Computed values

formula & space group & theory & result \\
\hline
orthorhombic La2FeO5 & Pnma & r²SCAN+U & per-atom electron population of the occupied La(5d) states 1.1; DOS-weighted average of E − E_F over occupied La 5d states -2.34 eV; per-atom electron population of the occupied La(4f) states 0.2; DOS-weighted average of E − E_F over occupied La 4f states -1.32 eV; per-atom electron population of the occupied Fe(3d) states 5.7; DOS-weighted average of E − E_F over occupied Fe 3d states -5.27 eV \\
Ca2CuO2Cl & R-3m & r2SCAN & Bader partial charge averaged over Ca sites 1.57 e; Bader partial charge averaged over Cu sites 0.46 e; Bader partial charge averaged over O sites -1.37 e; Bader partial charge averaged over Cl sites -0.84 e \\
tetragonal RbSi & I41/acd & r2SCAN & hull distance 13 meV per atom; cohesive energy of the solid 2.82 eV per atom; calculated density 2.81 g/cm^3 \\
tetragonal Ba2Pt4GaSb3 & P-4m2 & r2SCAN & Bader partial charge averaged over Ba sites 1.30 e; Bader partial charge averaged over Pt sites -1.02 e; Bader partial charge averaged over Ga sites 0.47 e; Bader partial charge averaged over Sb sites 0.33 e \\
monoclinic Li3Mn2PuS6 & C2/m & HSE06 & calculated E_g (one spin channel) 3.40 eV \\
monoclinic C6H7NO3S & P21/c & r²SCAN+rVV10 & average QTAIM atomic volume of C 10.2 Å^3; average QTAIM atomic volume of H 4.5 Å^3; average QTAIM atomic volume of O 17.5 Å^3; average QTAIM atomic volume of N 13.3 Å^3; average QTAIM atomic volume of S 5.0 Å^3 \\
rhombohedral Ni15O16 & R-3m & r²SCAN+U shifted to the HSE06 gap & calculated E_onset − E_g 0.21 eV; E_onset (direct absorption, α = 10/μm) 2.80 eV; optical absorption coefficient for vertical transitions at a wavelength of 589 nm 2.8 per μm; ideal solar cell efficiency for a 0.5 μm thick absorber with direct absorption only 21.8 % \\
monoclinic Ga2Al5 & C2/c & r2SCAN & average QTAIM atomic volume of Ga 19.6 Å^3; average QTAIM atomic volume of Al 15.3 Å^3 \\
CsAcF4 & P4/mmm & r2SCAN & Ac–F nearest-neighbor distance 2.53 angstrom; Cs–F nearest-neighbor distance 3.01 angstrom \\
RaSrAmSbO6 & P-1 & r2SCAN & V_zz(Ra) -8.90 ×10²¹ V/m²; EFG asymmetry parameter η at the Ra site 0.92; V_zz(Sr) -5.13 ×10²¹ V/m²; EFG asymmetry parameter η at the Sr site 0.41; magnitude of e²qQ/h at the Sr site 37.9 MHz; highest ν_NQR(Sr) 6.22 MHz \\
monoclinic SrLa2YS4 & P2/m & r2SCAN & Sr 4d contribution to N(E_F) in states per eV per Sr atom 0.26; La 5d contribution to N(E_F) in states per eV per La atom 0.88; La 4f contribution to N(E_F) in states per eV per La atom 0.19; Y 4d contribution to N(E_F) in states per eV per Y atom 0.62; S 3p contribution to N(E_F) in states per eV per S atom 0.062 \\
monoclinic Ni7Ir3Si4 & C2/m & r2SCAN & imaginary part of the dielectric constant due to interband transitions at 0.5 eV 64; imaginary part of the dielectric constant due to interband transitions at 0.75 eV 44; imaginary part of the dielectric constant due to interband transitions at 1 eV 37; imaginary part of the dielectric constant due to interband transitions at 1.25 eV 33; imaginary part of the dielectric constant due to interband transitions at 1.5 eV 29; imaginary part of the dielectric constant due to interband transitions at 2 eV 24 \\